amorphous mixed oxide of indium, gallium and zinc in the atomic proportions 1:1:4, nearest metal to an H on metal at interstitial H (charge -1) | DFT (r2SCAN) (remark: such values missed their lab check; a learned potential made the glass; some sites include a lasting rearrangement of the glass; most sites probably have a lower form) | size of the quadrupole coupling C_Q of ⁶⁷Zn (mean over 17 sites where that is Zn): 19.6 MHz | size of the quadrupole coupling C_Q of ⁶⁷Zn (lowest of 17 sites where that is Zn): 5.6 MHz | size of the quadrupole coupling C_Q of ⁶⁷Zn (highest of 17 sites where that is Zn): 36.1 MHz | scatter (1σ) of the size of the quadrupole coupling C_Q of ⁶⁷Zn (over 17 sites where that is Zn): 8.0 MHz | size of the quadrupole coupling C_Q of ⁶⁷Zn (mean over the 14 sites where it's bonded to 3 O and 1 H): 19.8 MHz | size of the quadrupole coupling C_Q of ⁶⁷Zn (mean over the 3 sites where it's bonded to 4 O and 1 H): 18.6 MHz
amorphous In-Ga-Zn oxide (In:Ga:Zn = 1:1:2), nearest metal to an H on metal at an O vacancy holding one H (charge +1) | DFT (r2SCAN) (remark: such values missed their lab check; a learned potential made the glass; some sites include a lasting rearrangement of the glass) | size of the quadrupole coupling C_Q of ⁶⁷Zn (mean over 12 sites where that is Zn): 23.0 MHz | size of the quadrupole coupling C_Q of ⁶⁷Zn (lowest of 12 sites where that is Zn): 12.8 MHz | size of the quadrupole coupling C_Q of ⁶⁷Zn (highest of 12 sites where that is Zn): 40.1 MHz | scatter (1σ) of the size of the quadrupole coupling C_Q of ⁶⁷Zn (over 12 sites where that is Zn): 7.2 MHz | size of the quadrupole coupling C_Q of ⁷¹Ga (mean over 9 sites where that is Ga): 12.7 MHz | size of the quadrupole coupling C_Q of ⁷¹Ga (lowest of 9 sites where that is Ga): 6.4 MHz
amorphous Ga-Zn mixed oxide with a molar Ga-to-Zn ratio of 1:1, metal atom (of those within 4 Å) whose 1s level changes most at an O vacancy (charge +2) | HSE06 on r2SCAN geometries (remark: such values missed their lab check; a learned potential made the glass; most sites include a lasting rearrangement of the glass) | size of the quadrupole coupling C_Q of ⁶⁷Zn (mean over 27 sites where that is Zn): 33.3 MHz | size of the quadrupole coupling C_Q of ⁶⁷Zn (lowest of 27 sites where that is Zn): 9.7 MHz | size of the quadrupole coupling C_Q of ⁶⁷Zn (highest of 27 sites where that is Zn): 56.4 MHz | scatter (1σ) of the size of the quadrupole coupling C_Q of ⁶⁷Zn (over 27 sites where that is Zn): 14.3 MHz | size of the quadrupole coupling C_Q of ⁶⁷Zn (mean over the 7 sites where it's bonded to 3 O): 52.7 MHz | size of the quadrupole coupling C_Q of ⁶⁷Zn (mean over the 20 sites where it's bonded to 4 O): 26.6 MHz
amorphous Ga-Zn mixed oxide with a molar Ga-to-Zn ratio of 5:1, metal atom (of those within 4 Å) whose 1s level changes most at an O vacancy (charge +2) | DFT (r2SCAN) (remark: such values missed their lab check; a learned potential made the glass; most sites include a lasting rearrangement of the glass) | size of the quadrupole coupling C_Q of ⁶⁷Zn (mean over 7 sites where that is Zn): 29.9 MHz | size of the quadrupole coupling C_Q of ⁶⁷Zn (lowest of 7 sites where that is Zn): 17.4 MHz | size of the quadrupole coupling C_Q of ⁶⁷Zn (highest of 7 sites where that is Zn): 45.8 MHz | scatter (1σ) of the size of the quadrupole coupling C_Q of ⁶⁷Zn (over 7 sites where that is Zn): 12.9 MHz
amorphous Ga-Zn mixed oxide with a molar Ga-to-Zn ratio of 2:1, metal with a share of the trapped electrons at an O vacancy (charge 0) | HSE06 on r2SCAN geometries (remark: such values missed their lab check; a learned potential made the glass; some sites include a lasting rearrangement of the glass) | size of the quadrupole coupling C_Q of ⁶⁷Zn (mean over 9 sites where that is Zn): 26.2 MHz | size of the quadrupole coupling C_Q of ⁶⁷Zn (lowest of 9 sites where that is Zn): 7.7 MHz | size of the quadrupole coupling C_Q of ⁶⁷Zn (highest of 9 sites where that is Zn): 53.5 MHz | scatter (1σ) of the size of the quadrupole coupling C_Q of ⁶⁷Zn (over 9 sites where that is Zn): 13.9 MHz | size of the quadrupole coupling C_Q of ⁷¹Ga (mean over 52 sites where that is Ga): 22.5 MHz | size of the quadrupole coupling C_Q of ⁷¹Ga (lowest of 52 sites where that is Ga): 10.8 MHz
amorphous Ga-Zn mixed oxide with a molar Ga-to-Zn ratio of 1:2, metal atom (of those within 4 Å) whose 1s level changes most at an O vacancy (charge +2) | HSE06 on r2SCAN geometries (remark: such values missed their lab check; a learned potential made the glass; most sites include a lasting rearrangement of the glass) | size of the quadrupole coupling C_Q of ⁶⁷Zn (mean over 25 sites where that is Zn): 41.1 MHz | size of the quadrupole coupling C_Q of ⁶⁷Zn (lowest of 25 sites where that is Zn): 8.3 MHz | size of the quadrupole coupling C_Q of ⁶⁷Zn (highest of 25 sites where that is Zn): 59.1 MHz | scatter (1σ) of the size of the quadrupole coupling C_Q of ⁶⁷Zn (over 25 sites where that is Zn): 15.3 MHz | size of the quadrupole coupling C_Q of ⁶⁷Zn (mean over the 14 sites where it's bonded to 3 O): 51.9 MHz | size of the quadrupole coupling C_Q of ⁶⁷Zn (mean over the 11 sites where it's bonded to 4 O): 27.3 MHz
amorphous mixed oxide of indium, gallium and zinc in the atomic proportions 1:3:6, nearest metal to an H on metal at interstitial H (charge -1) | HSE06 on r2SCAN geometries (remark: such values missed their lab check; a learned potential made the glass; some sites include a lasting rearrangement of the glass; most sites probably have a lower form) | size of the quadrupole coupling C_Q of ⁶⁷Zn (mean over 23 sites where that is Zn): 21.6 MHz | size of the quadrupole coupling C_Q of ⁶⁷Zn (lowest of 23 sites where that is Zn): 8.7 MHz | size of the quadrupole coupling C_Q of ⁶⁷Zn (highest of 23 sites where that is Zn): 44.8 MHz | scatter (1σ) of the size of the quadrupole coupling C_Q of ⁶⁷Zn (over 23 sites where that is Zn): 8.1 MHz | size of the quadrupole coupling C_Q of ⁶⁷Zn (mean over the 18 sites where it's bonded to 3 O and 1 H): 22.8 MHz | size of the quadrupole coupling C_Q of ⁶⁷Zn (mean over the 5 sites where it's bonded to 4 O and 1 H): 17.4 MHz
amorphous mixed oxide of indium, gallium and zinc in the atomic proportions 2:1:1, metal atom (of those within 4 Å) whose 1s level changes most at interstitial H (charge +1) | LAK on r2SCAN geometries (remark: such values missed their lab check; a learned potential made the glass; some sites aren't minima in HSE06; some sites include a lasting rearrangement of the glass) | size of the quadrupole coupling C_Q of ⁶⁷Zn (mean over 7 sites where that is Zn): 32.2 MHz | size of the quadrupole coupling C_Q of ⁶⁷Zn (lowest of 7 sites where that is Zn): 9.2 MHz | size of the quadrupole coupling C_Q of ⁶⁷Zn (highest of 7 sites where that is Zn): 52.3 MHz | scatter (1σ) of the size of the quadrupole coupling C_Q of ⁶⁷Zn (over 7 sites where that is Zn): 17.4 MHz
InGaZnO4 with an amorphous structure, nearest metal to an H on metal at interstitial H (charge -1) | LAK on r2SCAN geometries (remark: such values missed their lab check; a learned potential made the glass; some sites include a lasting rearrangement of the glass; most sites probably have a lower form) | size of the quadrupole coupling C_Q of ⁶⁷Zn (mean over 31 sites where that is Zn): 20.4 MHz | size of the quadrupole coupling C_Q of ⁶⁷Zn (lowest of 31 sites where that is Zn): 10.0 MHz | size of the quadrupole coupling C_Q of ⁶⁷Zn (highest of 31 sites where that is Zn): 35.9 MHz | scatter (1σ) of the size of the quadrupole coupling C_Q of ⁶⁷Zn (over 31 sites where that is Zn): 6.8 MHz | size of the quadrupole coupling C_Q of ⁶⁷Zn (mean over the 19 sites where it's bonded to 3 O and 1 H): 22.1 MHz
amorphous mixed oxide of indium, gallium and zinc in the atomic proportions 3:1:1, metal with a share of the trapped electrons at interstitial H (charge -1; with two electrons trapped on metals) | LAK on r2SCAN geometries (remark: such values missed their lab check; a learned potential made the glass; most sites may ionize in a larger cell; some sites aren't minima in HSE06; some sites include a lasting rearrangement of the glass; most sites are probably less stable than at charge +1) | size of the quadrupole coupling C_Q of ⁶⁷Zn (mean over 8 sites where that is Zn): 21.2 MHz | size of the quadrupole coupling C_Q of ⁶⁷Zn (lowest of 8 sites where that is Zn): 10.5 MHz | size of the quadrupole coupling C_Q of ⁶⁷Zn (highest of 8 sites where that is Zn): 34.2 MHz | scatter (1σ) of the size of the quadrupole coupling C_Q of ⁶⁷Zn (over 8 sites where that is Zn): 8.1 MHz